Calculated properties

r²SCAN+rVV10 shifted to the HSE06 gap predicts that C₈H₇BF₃K (space group Pca2₁, No. 29) has a lowest photon energy with direct absorption coefficient α_dir ≥ 1 μm⁻¹ of 4.19 eV, a calculated E_onset − Eg of 0.07 eV, a lowest photon energy with direct absorption coefficient α_dir ≥ 10 μm⁻¹ of 4.26 eV, a direct-transition absorption coefficient α(589 nm) of 0.00 per μm and a η_max of an ideal 0.5 μm thick solar cell (direct transitions only) of 0.0 %.
r²SCAN+rVV10 shifted to the HSE06 gap gives CdBa₂Cl₆ (space group P2₁/c, No. 14) a lowest photon energy with direct absorption coefficient α_dir ≥ 1 μm⁻¹ of 5.88 eV, a calculated E_onset − Eg of 0.21 eV, a lowest photon energy with direct absorption coefficient α_dir ≥ 10 μm⁻¹ of 6.33 eV, a direct-transition absorption coefficient α(589 nm) of 0.00 per μm and a η_max of an ideal 0.5 μm thick solar cell (direct transitions only) of 0.0 %.
r²SCAN shifted to the HSE06 gap gives K₂Ga₂O₉P₂ (space group P1̄, No. 2) a lowest photon energy with direct absorption coefficient α_dir ≥ 1 μm⁻¹ of 6.46 eV, a calculated E_onset − Eg of 0.56 eV, a lowest photon energy with direct absorption coefficient α_dir ≥ 10 μm⁻¹ of 7.44 eV, a direct-transition absorption coefficient α(589 nm) of 0.00 per μm and a η_max of an ideal 0.5 μm thick solar cell (direct transitions only) of 0.0 %.
r²SCAN shifted to the HSE06 gap predicts that β-sodium gallate has a lowest photon energy with direct absorption coefficient α_dir ≥ 1 μm⁻¹ of 4.69 eV, a calculated E_onset − Eg of 0.03 eV, a lowest photon energy with direct absorption coefficient α_dir ≥ 10 μm⁻¹ of 5.16 eV, a direct-transition absorption coefficient α(589 nm) of 0.00 per μm and a η_max of an ideal 0.5 μm thick solar cell (direct transitions only) of 0.0 %.
r²SCAN+rVV10 shifted to the HSE06 gap predicts that CsYSnBr6 (space group P312) has a lowest photon energy with direct absorption coefficient α_dir ≥ 1 μm⁻¹ of 4.17 eV, a calculated E_onset − Eg of 0.00 eV, a lowest photon energy with direct absorption coefficient α_dir ≥ 10 μm⁻¹ of 4.24 eV, a direct-transition absorption coefficient α(589 nm) of 0.00 per μm and a η_max of an ideal 0.5 μm thick solar cell (direct transitions only) of 0.0 %.
r²SCAN+rVV10 shifted to the HSE06 gap predicts that niobium pentachloride (NbCl₅) (space group P2₁/c, No. 14) has a lowest photon energy with direct absorption coefficient α_dir ≥ 1 μm⁻¹ of 3.50 eV, a calculated E_onset − Eg of 0.06 eV, a lowest photon energy with direct absorption coefficient α_dir ≥ 10 μm⁻¹ of 3.70 eV, a direct-transition absorption coefficient α(589 nm) of 0.00 per μm and a η_max of an ideal 0.5 μm thick solar cell (direct transitions only) of 1.3 %.
r²SCAN+rVV10 shifted to the HSE06 gap gives TlK₃I₄ (space group I4/mmm, No. 139) a lowest photon energy with direct absorption coefficient α_dir ≥ 1 μm⁻¹ of 3.62 eV, a calculated E_onset − Eg of 0.01 eV, a lowest photon energy with direct absorption coefficient α_dir ≥ 10 μm⁻¹ of 3.89 eV, a direct-transition absorption coefficient α(589 nm) of 0.00 per μm and a η_max of an ideal 0.5 μm thick solar cell (direct transitions only) of 0.8 %.
r²SCAN shifted to the HSE06 gap gives lutetium titanate (Lu₂Ti₂O₇) (space group P2₁, No. 4) a lowest photon energy with direct absorption coefficient α_dir ≥ 1 μm⁻¹ of 4.83 eV, a calculated E_onset − Eg of 0.11 eV, a lowest photon energy with direct absorption coefficient α_dir ≥ 10 μm⁻¹ of 5.07 eV, a direct-transition absorption coefficient α(589 nm) of 0.00 per μm and a η_max of an ideal 0.5 μm thick solar cell (direct transitions only) of 0.0 %.
r²SCAN shifted to the HSE06 gap predicts that Ca3WO6 (space group R-3) has a lowest photon energy with direct absorption coefficient α_dir ≥ 1 μm⁻¹ of 5.03 eV, a calculated E_onset − Eg of 0.13 eV, a lowest photon energy with direct absorption coefficient α_dir ≥ 10 μm⁻¹ of 5.26 eV, a direct-transition absorption coefficient α(589 nm) of 0.00 per μm and a η_max of an ideal 0.5 μm thick solar cell (direct transitions only) of 0.0 %.
r²SCAN+rVV10 shifted to the HSE06 gap predicts that tritin octafluoride (Sn₃F₈) (space group P2₁/c, No. 14) has a lowest photon energy with direct absorption coefficient α_dir ≥ 1 μm⁻¹ of 4.70 eV, a calculated E_onset − Eg of 0.20 eV, a lowest photon energy with direct absorption coefficient α_dir ≥ 10 μm⁻¹ of 4.85 eV, a direct-transition absorption coefficient α(589 nm) of 0.00 per μm and a η_max of an ideal 0.5 μm thick solar cell (direct transitions only) of 0.0 %.
r²SCAN shifted to the HSE06 gap gives 54R-ZnS (space group R3m) a lowest photon energy with direct absorption coefficient α_dir ≥ 1 μm⁻¹ of 3.41 eV, a calculated E_onset − Eg of 0.03 eV, a lowest photon energy with direct absorption coefficient α_dir ≥ 10 μm⁻¹ of 4.60 eV, a direct-transition absorption coefficient α(589 nm) of 0.00 per μm and a η_max of an ideal 0.5 μm thick solar cell (direct transitions only) of 1.6 %.
r²SCAN+rVV10 shifted to the HSE06 gap gives C9H16O (space group P31) a lowest photon energy with direct absorption coefficient α_dir ≥ 1 μm⁻¹ of 7.17 eV, a calculated E_onset − Eg of 0.02 eV, a lowest photon energy with direct absorption coefficient α_dir ≥ 10 μm⁻¹ of 8.18 eV, a direct-transition absorption coefficient α(589 nm) of 0.00 per μm and a η_max of an ideal 0.5 μm thick solar cell (direct transitions only) of 0.0 %.